DFT results

PBEsol + Landauer transport gives silicon in the core of the Σ = 19 (116)[1-10] symmetric tilt CSL boundary in bcc molybdenum (substituting for Mo, 3.27 solute atoms per nm²) (remark: the same calculation in r2SCAN missed its lab check on pure metals' clean boundaries; may not be converged; the boundary changed form in its last relaxation) a solute-induced increase in specific grain boundary resistance of 0.114 fΩ m², an area-specific resistance of 0.933 fΩ m², an average probability of electron reflection of 54.3 % and a ballistic Landauer conductance per unit area of 0.5820 ×10¹⁵ S/m².
PBEsol + Landauer transport gives Zn-for-Si substitution at the (110) twin boundary of MnP-structure NiSi (2.94 solute atoms per nm²) (remark: the same calculation in r2SCAN missed its lab check on pure metals' clean boundaries; may not be converged) a solute-induced increase in specific grain boundary resistance of 0.18 fΩ m², an area-specific resistance of 1.32 fΩ m², an average probability of electron reflection of 44.9 % and a ballistic Landauer conductance per unit area of 0.3395 ×10¹⁵ S/m².
r²SCAN + Landauer transport gives the Σ75 52.2° asymmetric (3 -4 0)/(2 -11 10) GB in fcc Rh with segregated H (lowest arrangement found, 3.69 solute atoms per nm²) (remark: this method missed its lab check on pure metals' clean boundaries) a solute-induced increase in specific grain boundary resistance of 0.014 fΩ m², an area-specific resistance of 0.428 fΩ m², a mean probability of electron backscattering into the (3 -4 0) grain for incidence from that grain of 50.2 %, a mean probability of electron backscattering into the (2 -11 10) grain for incidence from that grain of 49.6 % and a ballistic Landauer conductance per unit area of 1.166 ×10¹⁵ S/m².
PBEsol + spin-orbit coupling + Landauer transport gives P solute at the fcc Ir Σ3 (112)[1-10] STGB (interstitial, 5.52 solute atoms per nm²) (remark: the same calculation in r2SCAN missed its lab check on pure metals' clean boundaries; the solute changed the boundary's structure; may not be converged) a solute-induced increase in specific grain boundary resistance of 0.102 fΩ m², an area-specific resistance of 0.703 fΩ m², an average probability of electron reflection of 57.2 % and a ballistic Landauer conductance per unit area of 0.8137 ×10¹⁵ S/m².
LAK + Landauer transport gives P at the Σ5 (210)[001] symmetric tilt grain boundary in fcc Cu (substituting for Cu, 3.5 solute atoms per nm²) (remark: the same calculation in r2SCAN missed its lab check on pure metals' clean boundaries; the solute changed the boundary's structure; may not be converged) a solute-induced increase in specific grain boundary resistance of 0.424 fΩ m², an area-specific resistance of 0.569 fΩ m², an average probability of electron reflection of 39.7 % and a ballistic Landauer conductance per unit area of 0.6966 ×10¹⁵ S/m².
PBEsol + Landauer transport gives Mn impurity at the hcp Ru (11-21)[1-100] symmetric tilt GB (substituting for Ru, 4.77 solute atoms per nm²) (remark: the same calculation in r2SCAN missed its lab check on pure metals' clean boundaries; the functionals differ widely on the added resistance; what a magnetic solute adds depends strongly on the functional; may not be converged) a solute-induced increase in specific grain boundary resistance of 0.080 fΩ m², an area-specific resistance of 0.478 fΩ m², an average probability of electron reflection of 42.8 % and a ballistic Landauer conductance per unit area of 0.8952 ×10¹⁵ S/m².
PBEsol + Landauer transport predicts that Ag substituting for Ni at the Σ3 (112)[1-10] symmetric tilt grain boundary in CsCl-type NiAl (2.49 solute atoms per nm²) (remark: the same calculation in r2SCAN missed its lab check on pure metals' clean boundaries; may not be converged) has a solute-induced increase in specific grain boundary resistance of 0.009 fΩ m², an area-specific resistance of 0.289 fΩ m², an average probability of electron reflection of 23.3 % and a ballistic Landauer conductance per unit area of 0.8053 ×10¹⁵ S/m².